| crystal | space group | system | method | remark | result | measured |
|---|---|---|---|---|---|---|
| gamma-Y2Si2O7 | P21/c | - | r²SCAN | - | optical dielectric constant 3.09; frequency of the softest optical mode at the Brillouin-zone center 68 cm⁻¹; frequency of the highest optical mode at the Γ point (LO–TO splitting included) 1151 cm⁻¹ | - |
| InAgTeSe | I2$_{1}$2$_{1}$2$_{1}$, #24 | - | r2SCAN+rVV10 | - | magnetic moment 0.0 μB per atom | - |
| COS (carbonyl sulphide) | R3m, #160 | - | HSE06+D3 | - | theoretical E$_{g}$ (direct) 6.24 eV; calculated density 1.54 g/cm3; energy relative to the most stable decomposition products 197 meV atom⁻¹ | - |
| ordered CdTe$_{0.8}$S$_{0.2}$ | R3m, #160 | - | r2SCAN's bands fitted to HSE06's (with spin-orbit coupling) | - | E$_{g}$ of the adopted band structure in HSE06 with spin-orbit interaction 0.84 eV | - |
| MoNbB | Cmcm, #63 | - | r²SCAN | - | calculated density 8.59 g/cm3; energy relative to the most stable decomposition products 42 meV atom⁻¹; crystal binding energy relative to isolated atoms 6.64 eV/atom; Fermi-level density of states 0.38 per eV per atom | - |
| In$_{2}$Zn$_{5}$S$_{8}$ | I-4m2, #119 | - | r²SCAN | - | calculated density 4.16 g/cm3; energy relative to the most stable decomposition products 27 meV atom⁻¹; crystal binding energy relative to isolated atoms 3.27 eV/atom | - |
| GaIr$_{2}$CaSi | P4/nmm, #129 | (1 1 2) facet | r²SCAN | - | work function Φ 4.2 eV | - |
| Al$_{2}$GaTe$_{3}$ | C2/m, #12 | - | r2SCAN+D4 | - | highest directional κ$_{L}$ at 300 K (r2SCAN+vdW) 12.7 W/(m·K) | - |
| galena (PbS) | Fm-3m | gap: HSE06, wavelength: 248, thickness: 500 | r2SCAN with independent particles and HSE06's gap | - | variation of the optical absorption onset with polarisation 0.00 eV; α at λ = 248 nm 143.98 per μm; theoretical maximum solar cell efficiency for a film 500 nm thick 25.0 %; ion-clamped dielectric constant within the independent-particle approximation (IPA) 13.25 | electronic permittivity = 18.5 (298 K) |
| Ag2CdSiTe3S | Cm | - | a fit to the RPA's screening (on r2SCAN's bands) | - | inverse range of the dielectric screening 1.19 Å⁻¹ | - |
| Cd2Ge3O8 | C2/m | - | r²SCAN | - | theoretical electronic band gap 2.5 eV | - |
| Co$_{2}$Sc$_{3}$Ge$_{3}$ | Cmcm, #63 | - | r²SCAN | - | G-modulus 73 GPa; tensile modulus 181 GPa | - |
| SnIn$_{2}$Na$_{3}$ | P2$_{1}$/m, #11 | - | the Boltzmann equation for a metal (r2SCAN, scaled by Ziman's formula, with PBEsol's spin-orbit correction) | - | electrical resistivity due to phonon scattering at 77 K in the Ziman approximation, using r2SCAN with any correction for spin-orbit interaction 9.89 uOhm cm | - |
| MgZn4Te5 | P3m1 | - | derived from AMSET without the carriers' screening of phonons (r2SCAN's bands fitted to HSE06's, with spin-orbit coupling), and from the phonons' Boltzmann equation (r2SCAN) | - | peak p-type ZT at 900 K with the lattice thermal conductivity scaled from 300 K 0.277 | - |
| TiAmSr$_{2}$O$_{6}$ | P4/mmm, #123 | - | HSE | - | theoretical electronic band gap 2.4 eV | - |
| ordered BaSe$_{0.75}$S$_{0.25}$ | I4/mmm, #139 | temperature: 300, grain: 20, mass of: S, mass: 79.9 | Boltzmann equation in r2SCAN+rVV10, with S's mass set to 79.9 | - | mean LTC at 300 K and 20 nm grain size from BTE calculations with the r2SCAN meta-GGA after changing one element's atomic mass 2.34 W/(m·K) | - |
| Be$_{3}$NiTi$_{2}$ | R-3m, #166 | - | r²SCAN | - | volume 11 Å^3/atom | - |
| Nb$_{3}$MnS$_{6}$ | P6$_{3}$22, #182 | - | r2SCAN, for the best-conducting or the mean polarisation | - | first plasmon energy E$_{p}$ (best-conducting or mean polarisation) 0.70 eV | - |
| Co2MnSn | Fm-3m | - | r²SCAN | - | G-modulus 92 GPa; tensile modulus 235 GPa | - |
| Ti$_{2}$ZrN | Cmmm, #65 | - | linear response in r2SCAN | - | total EPC strength 0.23 | - |
| Th$_{5}$Ge$_{4}$Se | Immm, #71 | (0 1 0) facet | r²SCAN | - | work function Φ 3.4 eV | - |
| SnGaInO$_{5}$ | P2/m, #10 | - | a photodiode's simulation (drift-diffusion, with HSE06's gap and AMSET on r2SCAN's bands) | - | photodiode 3 dB bandwidth 0.25 GHz; bandwidth-efficiency product 0.17 GHz; saturation current density J$_{sat}$ 72.6 A/cm²; quantum efficiency η at λ = 355 nm 68 % | - |
| PtFe$_{7}$N$_{2}$ | Fm-3m, #225 | - | r²SCAN | - | volume 11 Å^3/atom | - |
| HfCs$_{2}$Te$_{3}$ | Cmcm, #63 | (1 0 0) facet | r²SCAN | - | γ$_{surf}$ 0.2 J/m^2 | - |
| Sr3AsP | Pnma | - | r²SCAN | - | magnetic moment 0.0 μB per atom | - |
| CoBaTeO$_{6}$ | P312, #149 | - | r2SCAN+U | - | calculated density 5.38 g/cm3; energy relative to the most stable decomposition products 3 meV atom⁻¹ | - |
| Mo$_{3}$ZrN$_{4}$ | Pm-3m, #221 | - | r²SCAN | - | planar-surface α$_{s}$ 36 %; luminous transmittance in daylight (10 nm film) 31 %; Q$_{LSP}$ (−ε′/ε″) at 633 nm 0.67; spectral reflectance at 633 nm 68 %; average interband ε$_{2}$ from 800 to 2500 nm 31.6; volume-normalized absorption cross-section of a small spherical particle in water, averaged over λ = 700–1350 nm 4.3 μm² per μm³ | - |
| Sc2IrGa | Fm-3m | - | r²SCAN | - | intrinsic resistivity at 300 K 29 uOhm cm | - |
| SnTi$_{3}$O$_{8}$ | P2, #3 | - | the Bethe-Salpeter equation (on r2SCAN's bands, from G0W0's gap) | - | theoretical first bright exciton energy (based on the G0W0 gap) 3.90 eV | - |
| CdCu$_{2}$GeTeS$_{3}$ | Cm, #8 | (0 0 1) facet | r2SCAN+rVV10 | may be polar | γ$_{surf}$ 0.9 J/m^2 | - |
| TiMn$_{2}$S$_{4}$ | Cm, #8 | - | r²SCAN | - | magnetic moment 0.0 μB per atom | - |
| double perovskite TaScCa2O6 | - | - | r²SCAN | - | magnetic moment 0.0 μB per atom | - |